Ca₂Mg₂PAsI₂ [P2/m, No. 10] by GGA-PBEsol -> volumetric mass density 3.746 g cm⁻³, mean nearest-neighbor separation 2.784 angstrom, a-axis lattice constant 7.215 angstrom, lattice constant b 4.163 angstrom, lattice parameter c 7.649 angstrom, β angle of the conventional unit cell 109.5 deg
ScRuCoIn [F4̄3m, No. 216] by r²SCAN -> volumetric mass density 8.496 g cm⁻³, mean nearest-neighbor separation 2.728 angstrom, a-axis lattice constant 6.300 angstrom, mean distance d_avg of the 8 nearest atoms from the Ru site 2.728 angstrom
H2InBr5 [P1] by r2SCAN+D3(BJ) -> volumetric mass density 3.746 g cm⁻³, mean nearest-neighbor separation 1.919 angstrom, a-axis lattice constant 5.429 angstrom, lattice constant b 6.903 angstrom, lattice parameter c 7.097 angstrom, avg. NN distance (Br) 1.956 angstrom
InBiO₄ [C2/c, No. 15] by r²SCAN -> volumetric mass density 8.508 g cm⁻³, mean nearest-neighbor separation 2.095 angstrom, a-axis lattice constant 7.250 angstrom, lattice constant b 11.17 angstrom, lattice parameter c 5.153 angstrom, β angle of the conventional unit cell 133.5 deg
CsKSe [P4/nmm] by HSE06 -> volumetric mass density 3.434 g cm⁻³, mean nearest-neighbor separation 3.377 angstrom, a-axis lattice constant 5.307 angstrom, lattice parameter c 8.617 angstrom, mean distance d_avg of the 9 nearest atoms from the Se site 3.605 angstrom
SrPbBr₄ [P4/mmm, No. 123] by r²SCAN -> volumetric mass density 5.067 g cm⁻³, mean nearest-neighbor separation 3.195 angstrom, a-axis lattice constant 5.222 angstrom, lattice parameter c 7.384 angstrom, mean Br–neighbor distance (4 nearest neighbors) 3.198 angstrom
TiNb₂WN₄ [Pmm2, No. 25] by r²SCAN -> volumetric mass density 9.654 g cm⁻³, mean nearest-neighbor separation 2.159 angstrom, a-axis lattice constant 2.919 angstrom, lattice constant b 5.515 angstrom, lattice parameter c 5.060 angstrom, mean distance d_avg of the 6 nearest atoms from the W site 2.146 angstrom
ordered Ba₀.₅Sr₀.₅GaSn [P4mm, No. 99] by r²SCAN -> volumetric mass density 5.382 g cm⁻³, mean nearest-neighbor separation 3.124 angstrom, a-axis lattice constant 4.940 angstrom, lattice parameter c 7.607 angstrom, mean distance d_avg of the 4 nearest atoms from the Sn site 2.961 angstrom